| Compound | Symmetry | Case | Functional | Remark | Result |
|---|---|---|---|---|---|
| gas-phase reaction SiCl(CH3)3 + Si(OSiH3)3 → Si(CH3)3 + SiCl(OSiH3)3 | - | second reactant: a molecular model of an E′ centre, which is a threefold Si with an unpaired electron; surface modeled: silica | transition-state theory with Eckart tunneling on ωB97M-V//ωB97X-D3(BJ) | not checked against measurements | log10 of the reaction probability per collision (100 °C, high-pressure limit) -16.0; log10 of the reaction probability per collision (200 °C, high-pressure limit) -14.1; log10 of the reaction probability per collision (300 °C, high-pressure limit) -12.8; log10 of the reaction probability per collision (400 °C, high-pressure limit) -11.9 |
| (0001)-oriented α-Al₂O₃ with a hydroxylated surface (15.3 bridging OH sites/nm²) | - | ordered monolayer of the silanetriol C11H26O4Si (O-H* + R-Si(OH)3 → O-Si(OH)2R* + H2O, R = 11-hydroxyundecyl), molecular coverage 3.41 nm⁻², 2 per periodic cell | rev-vdW-DF2 | this kind of calculation missed its lab check; such tilts were far too large; the silanes aren't cross-linked | mean tilt of the tails from the surface normal 49 degrees |
| wurtzite Al0.67Sc0.33N with In on 2.08% of the cation sites | - | stress-free, one quasi-random Al31Sc16InN48 cell | r²SCAN+rVV10 | - | effective coordination number of N 3.8; mean bond length of N 1.951 Å |
| O atom loss from gaseous TaOCl to form TaCl | - | - | r²SCAN-D4//ωB97X-D3(BJ) | not checked against measurements; a ground state's spin is unsure; lacks the spin-orbit correction | bond dissociation energy at 0 K 8.64 eV |
| cubic aluminum phosphide | - | copper replacing aluminum (Cu(Al)), net charge -2 per defect, number density 1 x 10^20/cm^3, scattering by free charge carriers excluded | PBEsol (partly with r²SCAN force constants) + T-matrix and Boltzmann transport | the same calculation in r2SCAN missed its lab check on dopants that give free carriers; the defect's scattering is probably a little low | mean phonon-defect scattering rate from the force-constant change alone (1 THz) 0.035 ns⁻¹; mean phonon-defect scattering rate from the force-constant change alone (1.5 THz) 0.19 ns⁻¹; mean phonon-defect scattering rate from the force-constant change alone (2 THz) 0.75 ns⁻¹; mean phonon-defect scattering rate from the force-constant change alone (3 THz) 11 ns⁻¹; mean phonon-defect scattering rate from the force-constant change alone (4 THz) 54 ns⁻¹; mean phonon-defect scattering rate from the force-constant change alone (6 THz) 49 ns⁻¹ |
| gas-phase electron-impact dissociative ionization e + BH₂(NH₃) → BH₂⁺ + NH₃ + 2e | - | - | CCSD(T)//ωB97X-D3(BJ) | not checked against measurements | thermochemical threshold energy at 0 K 9.49 eV |
| clean 2×1-reconstructed Si(001) surface | - | band of the Ge-Si stretch of SiH3 bonded to Ge (mixed with the motion of the slab's own bonds; one mode per cell) at the reacting site after the step SiH4(g) → SiH3* + H* (at neighbouring atoms of two dimers in one row (bare Ge and bare Ge)), simulation cell of 2.4 nm² | r²SCAN+rVV10 | not checked against measurements; this method's intensities are noisy on Si and Ge, and weak ones by twofold or more; the product may have lower forms | infrared intensity (per cell, field normal to the surface) 0.0 km/mol |
| a 3-layer stack of InSe in AbbA CaaC AbbA stacking | - | sites lettered from the bottom, anions in capitals | rev-vdW-DF2 | not checked against measurements | valence band maximum relative to the vacuum above -5.702 eV; conduction band minimum relative to the vacuum above -4.979 eV |
| surface step MoO(OH)F₂* + H* → MoOF₂* + H₂O* on the (110) face of molybdenum | - | - | harmonic transition-state theory on RPBE//rev-vdW-DF2 | the saddle is only one stage's, and another may be higher; DFT didn't follow the whole path | log10 of the forward rate constant in s⁻¹ (200 °C, per site at unit coverages) -2.9; log10 of the forward rate constant in s⁻¹ (300 °C, per site at unit coverages) 0.1; log10 of the forward rate constant in s⁻¹ (400 °C, per site at unit coverages) 2.2; log10 of the backward rate constant in s⁻¹ (300 °C, per site at unit coverages) 7.0 |
| In-Ga-Zn oxide (amorphous, 4:1:1 metal atomic ratio) | - | In atom (bonded to 6 O at 2.05 to 2.39 Å), no defects, quench #4 | r²SCAN with semicore states | such values missed their lab check, which had only other elements; a learned potential made the glass | quadrupole coupling C_Q of ¹¹⁵In -240 MHz |
| MoO₂Cl₂/InP(110) adsorption system with a bare substrate | - | undissociated, 0.68 molecules/nm² | r²SCAN+rVV10 | - | net Bader charge on the adsorbate -0.54 e; vacuum level shift on adsorption 0.43 eV |
| SiHCl₂ adsorbed on the Si-terminated NiSi₂(111) surface | - | - | r²SCAN+rVV10//rev-vdW-DF2 | the same calculation in rev-vdW-DF2 missed its lab check | formation energy (against HCl(g), SiH4(g) and H2(g)) -2.57 eV |
| reaction Rh(cod)* + O* → Rh(cyclo[CCH2CH2CHCHCH2CH2CH])* + OH* on Rh(211) | - | cod: 1,5-cyclooctadiene | rev-vdW-DF2 | - | C-H distance in the transition state (breaking bond) 1.30 Å; H-O distance in the transition state (forming bond) 1.33 Å; magnitude of the transition state's imaginary frequency (rigid slab) 1283 cm-1; net Bader charge on the adsorbate in the transition state -0.48 e; zero-point correction to the forward barrier -0.15 eV |
| pristine Al(111) surface | - | reaction SiMe3* → SiMe2* + Me* (further dissociation; following SiMe3(NMe2) → SiMe3* + NMe2*; the grafted Si is bonded to one Al of the surface), surface supercell of 1.10 nm² | transition-state theory on r²SCAN+rVV10 | not checked against measurements | log10 of the rate constant of crossing the barrier in s⁻¹ (from the start of the path, 100 °C) -4.6; log10 of the rate constant of crossing the barrier in s⁻¹ (from the start of the path, 200 °C) -0.9; log10 of the rate constant of crossing the barrier in s⁻¹ (from the start of the path, 300 °C) 1.5; log10 of the rate constant of crossing the barrier in s⁻¹ (from the start of the path, 400 °C) 3.1 |
| regular network O atom close to the interface of amorphous HfO₂ on amorphous In₂O₃ | - | 1.6 Å into the amorphous In2O3 from interface 2, total charge +1, reaction: O-H → H on another O, sought towards the channel's middle | r2SCAN | one path at one site in one model; the reactants have a lower arrangement; not checked against measurements | forward barrier 0.35 eV; reaction energy (final less initial state) -0.24 eV |
| ZnO (zinc oxide) | - | interstitial magnesium (Mgᵢ) | r2SCAN | - | Bader charge of the Mg atom (defect charge +2) 1.74 e |
| tetragonal (P42/nmc) ZrO2 with Li on 6.25% of the cation sites and compensating vacancies on 4.69% of the O sites | - | stress-free, one quasi-random Zr30Li2O61 cell | r²SCAN+rVV10 | - | density 5.800 g/cm³; effective polar phonon frequency 235 cm-1 |
| surface reaction N₂H₄(ad) → NH₂NH(ad) + H(ad) on ethylbenzene-modified Ru(0001) (1.3 molecules nm⁻²) | - | 1.59 nm² cell, PhEt: ethylbenzene | harmonic transition-state theory on RPBE//rev-vdW-DF2 | any barrier to entering the layer is left out | log10 of the reaction probability per collision from the gas (300 °C, if the layer doesn't block it) -8.7 |
| In-Ga-Zn oxide (amorphous, 4:2:3 metal atomic ratio) | - | Ga atom (bonded to 4 O at 1.84 to 1.90 Å) (the lower in coupling of 2 such), no defects, quench #1 | r2SCAN | such values missed their lab check; a learned potential made the glass | quadrupole coupling C_Q of ⁷¹Ga -14.0 MHz; field-gradient asymmetry η 0.65 |
| dissociation of ZrO(OH)⁻ into Zr(OH)⁻ and O in the gas phase | - | - | ωB97M-V//ωB97X-D3(BJ) | not checked against measurements | dissociation energy at 0 K 8.31 eV |
| TiN(111) ending in a complete oxygen layer at the would-be nitrogen sites, with every third O atom bonded to H | - | reaction O-H* + MoF6 → O-MoF5* + HF, in-plane cell area 0.93 nm², pressure of the gas 10 Pa | transition-state theory on rev-vdW-DF2//r²SCAN+rVV10 | this method missed its lab check on sticking probabilities; includes a rearrangement of the surface | log10 of the net rate per site in s⁻¹, ignoring competing reactions (150 °C) 0.7; log10 of the net rate per site in s⁻¹, ignoring competing reactions (250 °C) 2.7; log10 of the net rate per site in s⁻¹, ignoring competing reactions (350 °C) 2.8; log10 of the net rate per site in s⁻¹, ignoring competing reactions (450 °C) 2.4 |
| Cu_5/ZrN(100) (clean surface) | - | best structure from the search, no reaction with the substrate | r²SCAN+rVV10 | this method missed its lab check; the program warned about an electronic state | energy to detach one atom as an isolated adatom 1.26 eV |
| adsorbed TiI₄ on Si-terminated C54-TiSi₂(111) | - | - | r²SCAN+rVV10//rev-vdW-DF2 | the same calculation in rev-vdW-DF2 missed its lab check; some starts fell apart, so it may be short-lived | adsorption energy (negative if bound) -1.43 eV; formation energy (against Ti(s), HI(g) and H2(g)) -6.20 eV |
| In-Ga-Zn oxide (amorphous, 3:1:1 metal atomic ratio) | - | O atom (bonded to 2 In and 2 Zn; 2.59 Å from the defect) at an O vacancy holding one H (charge +1; as H on metal; the missing O was bonded to 2 In and 1 Zn; nearest metals In at 1.8 Å, Zn at 1.9 Å, In at 2.1 Å, In at 3.3 Å and Zn at 3.4 Å) | HSE06 on r²SCAN geometries | such values missed their lab check; a learned potential made the glass; includes a lasting rearrangement of the glass; the sign means little, as η is near 1 | quadrupole coupling C_Q of ¹⁷O 2.47 MHz |
| single Cs atom on freestanding monolayer 1H-MoS₂ with one Mo and three adjacent S atoms removed from the upper face | - | adsorption site on approach from below | r²SCAN+rVV10 | - | Bader charge of Cs 0.88 e; Hirshfeld moment of Cs 0.01 μB; net spin moment 1 μB; shortest Cs-S distance 3.58 Å; shortest Cs-Mo distance 4.02 Å |
| ZnInGaO₄ (indium gallium zinc oxide) | R3m, No. 160 | chromium replacing gallium (Cr(Ga)), ordered host, defect charge +1, spin moment 2 μB per defect, carrier scattering of phonons omitted, defect density 1E20/cm³, direction-averaged | HSE06 (partly with r²SCAN force constants) + T-matrix and Boltzmann transport | the same calculation in r2SCAN missed its lab check on dopants that give free carriers; the defect's scattering is probably a little low; leaves out scattering by the defect's spin or reorientation; the real, disordered material conducts heat much less well | lattice thermal conductivity at 300 K (free paths limited by boundaries to 20 nm) 5.61 W/(m K); lattice thermal conductivity at 300 K (free paths limited by boundaries to 100 nm) 10.2 W/(m K); lattice thermal conductivity at 300 K (free paths limited by boundaries to 1000 nm) 17.4 W/(m K) |
| amorphous In2O3 | - | O atom (neighbours In at 2.08 Å (which has 5 O), In at 2.09 Å (6 O), In at 2.21 Å (5 O); 3.61 Å from the defect) at an O vacancy (charge 0; the missing O was bonded to 3 In; nearest metals In at 1.9 Å, In at 2.4 Å, In at 3.1 Å, In at 3.7 Å and In at 3.8 Å) | LAK on r²SCAN geometries | such values missed their lab check; a learned potential made the glass; the structure isn't a minimum in HSE06; it may ionize in a larger cell; includes a lasting rearrangement of the glass | quadrupole coupling C_Q of ¹⁷O 4.30 MHz; field-gradient asymmetry η 0.41 |
| bare NiSi(010), in the setting Pnma, whose b is the shortest axis | - | Mo atom (in F5Mo; bonded to 5 F, and to Si and Ni of the surface) of reacted MoF6 (split into F4Mo (on Ni and Si) and 2 × F (on Si)), coverage 0.89 per nm² | RPBE ΔSCF on r²SCAN+rVV10 geometries | its lab check passed, but had no case like this; the thin slab distorts; the surface is metastable, as it has a lower form; its calibration, in a metal, may not carry over; other products may be lower; less sure for a transition metal in a compound | core-level Mo 3d5/2 binding energy (from the Fermi level, calibrated to one measured line) 229.22 eV |
| amorphous porous organosilicate (SiCOH) with a 2:3 molar ratio of methyl groups to silicon (Si₂₇C₁₈O₄₅H₅₄ structural model) | - | one Cl2 molecule, in the limiting constriction of one cell, whose centre lies 2.71 Å from the nearest atom of the undistorted network, shortest contact 2.78 Å for Cl···H | PBE0-D3(BJ) on r²SCAN+rVV10 geometries | not checked against measurements; the glass is a bond-switching model; for the intact gas, which may also react with the glass; what the saddle joins is unconfirmed; the barrier is only a lower bound for its path | barrier to permeation (highest point of the easiest path through the glass, relative to the free gas) -0.26 eV; barrier to diffusion (highest point of the easiest path through the glass, relative to the lowest site) 0.20 eV |
| Ge (germanium) | Fd3̄m, No. 227 | relaxed shear on the (111) plane in the [112̄] direction at a fixed hydrostatic pressure of −2 GPa, stress and strain measured from equilibrium at that pressure | r2SCAN | - | lowest phonon frequency (over a small supercell's wavevectors without the translations, negative if imaginary, at 24.5% shear strain) 1.96 THz |
| Ge–H bond cleavage in the germanium cluster model Ge(GeH₃)₃-H by HF₂⁻ in aqueous solution | - | direct reaction in 1 M etchant without forming an adduct, 3 extra explicit solvent waters | LC-ωPBE-D3(BJ)/SMD//B3LYP-D4 | this method missed its lab check; ωB97M-V's barriers for Ge and SiGe are far above those from measured etch rates | Gibbs energy barrier at 25 °C (largest rise from the reactants or any minimum reached first) 143.2 kJ/mol; log10 of the Eyring rate per bond in s⁻¹ (25 °C, 1 mol/L of etchant) -12.3 |
| hydroxylated m-HfO₂(1̄11) with terminal and bridging OH coverages of 2.3 and 2.3 nm⁻² | - | surface O atom (bonded to Hf, and to Hf of the adsorbate; level with the adsorbate-free surface's top heavy atom) beside the adsorbed product of the step O-H* + (O)2Hf(NEtMe)2* → (O)3Hf(NEtMe)* + HNEtMe (earlier: Hf(NEtMe)4 binds at O-H and loses NEtMe as HNEtMe, then the grafted group loses NEtMe as HNEtMe to another O-H), adsorbed at a surface density of 0.76 × 10¹⁴ per cm² | HSE06 ΔSCF on r²SCAN+rVV10 geometries | its lab check passed, but had no case like this; the product may have lower forms | core-level O 1s binding energy (from the vacuum level of the adsorbate-free surface, calibrated to one measured line) 534.81 eV; core-level O 1s binding-energy shift (relative to the substrate's own line) -0.38 eV |